amorphous SiO<sub>2</sub> with 4.1 OH/nm², band of the umbrella of CH3 bonded to C (2 modes per cell) at the reacting site after the step O-H* + O-Hf(NEtMe)3* → (O)2Hf(NEtMe)2* + HNEtMe (earlier: Hf(NEtMe)4 binds at O-H and loses NEtMe as HNEtMe), computational cell 1.5 nm² in area by r²SCAN+rVV10 (remark: such values missed their lab check in r2SCAN+rVV10; one small patch, and a learned potential made the glass; the product may have lower forms) -> intensity-weighted mean harmonic frequency 1389 cm^-1
4H-carborundum (P6<sub>3</sub>mc, hexagonal), C–Ge complex (C<sub>Si</sub>–Ge<sub>Si</sub>), 4H polytype, charge 0, Cs symmetry, local vibrational mode: the 2nd highest of 4, mainly a stretch of C-C, in a phonon gap by r2SCAN meta-GGA (remark: its lab check passed, but had no case like this) -> vibrational frequency in the harmonic approximation 698 cm^-1, harmonic LVM frequency (defect carbon as ¹³C instead of ¹²C) 695 cm^-1, ω<sub>harm</sub> (¹²C → ¹³C at one C 1.66 Å from defect C) 688 cm^-1
monoclinic hafnium(IV) oxide (P2<sub>1</sub>/c, monoclinic), F–H complex (F<sub>i</sub>–H<sub>i</sub>), charge 0, C1 symmetry, local vibrational mode: the 2nd highest of 2, a bend or wag of H across its bond to O by r2SCAN meta-GGA -> vibrational frequency in the harmonic approximation 915 cm^-1, harmonic LVM frequency with one ¹⁶O located 0.97 Å from the defect H replaced by ¹⁸O 910 cm^-1
β-Si3N4(0001) with 6.0 NH2 and 6.0 NH per nm², band of the O-C stretch of CH3 bonded to O (3 modes per cell) at the reacting site after the step N-H* + Hf(OMe)4 → N-Hf(OMe)3* + MeOH, 1.5 nm² cell by GGA-PBEsol (remark: such values missed their lab check in r2SCAN+rVV10; the product may have lower forms) -> intensity-weighted mean harmonic frequency 1109 cm^-1
hydroxylated monoclinic ZrO2(-111), with 4.5 bridging OH per nm², band of the bend of OH bonded to two Zr (the 2nd highest in wavenumber of 4 such; one mode per cell) at the reacting site after the step O-H* + MoO2Cl2 → O-MoO2Cl* + HCl, 1.3 nm² cell by rev-vdW-DF2 (remark: such values missed their lab check in r2SCAN+rVV10; the product may have lower forms) -> vibrational frequency in the harmonic approximation 769 cm^-1
Ge(001)(2×1)-H, band of the antisymmetric stretch of H bonded to two Ge (one mode per cell) at the reacting site after the step H* + H* → H2(g) (with both atoms from the first of two neighbouring top atoms that aren't dimerised (GeH-H and GeH-H); each site atom also has an outer H), computational cell 2.6 nm² in area by r²SCAN+rVV10 (remark: the product may have lower forms) -> vibrational frequency in the harmonic approximation 1579 cm^-1, harmonic vibrational frequency upon H-to-D isotopic substitution 1120 cm^-1
clean (2 × 1) Si(001) surface, gain peak (mostly the umbrella of CH3 bonded to Si) in the infrared difference spectrum (after less before, reacting groups only, field normal to the surface, 20 cm-1 line width) of the step SiH3CH3(g) → SiH2CH3* + H* (at neighbouring atoms of two dimers in one row (bare Si and bare Ge)), computational cell 2.4 nm² in area by r²SCAN+rVV10 (remark: the product may have lower forms) -> vibrational frequency in the harmonic approximation 1258 cm^-1
gaseous Ge(OH), name: hydroxogermanium by ωB97X-D3(BJ) -> harmonic vibrational wavenumber (mode 1 of 3, in increasing order) 702 cm^-1, harmonic vibrational wavenumber (mode 2 of 3, in increasing order) 793 cm^-1, harmonic vibrational wavenumber (mode 3 of 3, in increasing order) 3869 cm^-1